Q: What does HSE give for Fe$_2$CoAlC (space group P4/mmm)?
A: The density of states within about 0.2 eV of the Fermi level is 0.317 states/eV per atom, the spin polarisation near the Fermi level is -16.16 % and the largest spin moment on one atom is 2.556 μB.

Q: What does LDA give for L12 PtNi3 (space group Pm-3m) (-1% biaxial strain in the (111) plane)?
A: The density of states within about 0.2 eV of the Fermi level is 1.652 states/eV per atom, the mean Fermi velocity is 2.533 10⁵ m/s, the spin polarisation near the Fermi level is -53.84 %, the largest spin moment on one atom is 0.612 μB, the energy relative to the unstrained cell is 4.061 meV/atom and the mean in-plane stress, positive in tension is -5.811 GPa.

Task: estimate the r²SCAN result for Ta$_5$Mo$_2$ (space group C2/m).
Answer: density of states within about 0.2 eV of the Fermi level 0.846 states/eV per atom, shear modulus (Hill average) 80.37 GPa, Young's modulus (Hill average) 214.9 GPa, Poisson's ratio (Hill average) 0.337, longitudinal speed of sound in a polycrystal 4.657 km/s and transverse speed of sound in a polycrystal 2.310 km/s

Q: What does TM give for AgInSeTe (space group R3m) (biaxially strained by +2.4% in the (0001) plane, cell otherwise fixed)?
A: The density of states within about 0.2 eV of the Fermi level is 0.265 states/eV per atom, the energy relative to the unstrained cell is 11.72 meV/atom and the mean in-plane stress, positive in tension is 2.448 GPa.

Q: What does MGGAC give for LuNi$_3$Si$_2$ (space group P6/mmm) ((0001) in-plane biaxial strain of +1%)?
A: The density of states within about 0.2 eV of the Fermi level is 0.597 states/eV per atom.

Task: estimate the GFN1-xTB (tight binding) result for corundum-type titanium sesquioxide ([1$\bar{1}$00] axis strained uniaxially by +1.5%).
Answer: density of states within about 0.2 eV of the Fermi level 1.892 states/eV per atom, energy relative to the unstrained cell 1.122 meV/atom and uniaxial stress, positive in tension 2.457 GPa

Task: estimate the GGA-PBEsol result for Sc$_5$Sb$_4$S (space group Immm).
Answer: density of states within about 0.2 eV of the Fermi level 0.280 states/eV per atom

Task: estimate the MS-B86bl result for Gd$_2$AgZn (space group P4/mmm) ((001) in-plane biaxial strain of -1%).
Answer: density of states within about 0.2 eV of the Fermi level 0.737 states/eV per atom, mean Fermi velocity 3.469 10⁵ m/s, spin polarisation near the Fermi level 18.59 % and largest spin moment on one atom 7.016 μB

Q: What does WC give for TiInF$_6$ (space group R$\bar{3}$)?
A: The density of states within about 0.2 eV of the Fermi level is 0.654 states/eV per atom, the spin polarisation near the Fermi level is 96.92 % and the largest spin moment on one atom is 0.622 μB.

Task: estimate the TM result for MgNi$_2$B$_2$ (space group I4/mmm).
Answer: density of states within about 0.2 eV of the Fermi level 0.539 states/eV per atom

Q: What does GGA-PBEsol give for PbSi4C4Sn (space group Cm) (on the lattice of GeSi4C4Sn)?
A: The density of states within about 0.2 eV of the Fermi level is 0.158 states/eV per atom.

Q: What does MVS give for Ru$_3$Ir$_4$Co (space group Amm2) ([100] axis strained uniaxially by +3%)?
A: The density of states within about 0.2 eV of the Fermi level is 1.109 states/eV per atom.

Task: estimate the r²SCAN result for Rh$_4$CuAl$_3$ (space group Pmmm).
Answer: density of states within about 0.2 eV of the Fermi level 0.407 states/eV per atom

Q: What does TASK give for HfNbPtS$_6$ (space group P3m1) (biaxially strained by -4.5% in the (0001) plane, cell otherwise fixed)?
A: The density of states within about 0.2 eV of the Fermi level is 0.222 states/eV per atom.

Task: estimate the r²SCAN result for WCo$_3$CuAl$_3$ (space group P4mm).
Answer: density of states within about 0.2 eV of the Fermi level 0.737 states/eV per atom, spin polarisation near the Fermi level -36.12 % and largest spin moment on one atom 1.901 μB

As measured, CoFe (Pm-3m) has an ordered moment of 2.9 μB (for Fe, ordered alloy, neutron diffraction and magnetometer).
Task: estimate the r²SCAN result for B2 CoFe (space group Pm$\bar{3}$m).
Answer: density of states within about 0.2 eV of the Fermi level 0.342 states/eV per atom, mean Fermi velocity 6.661 10⁵ m/s, spin polarisation near the Fermi level -25.09 %, largest spin moment on one atom 3.096 μB and orbital moment of the most magnetic element 0.045 μB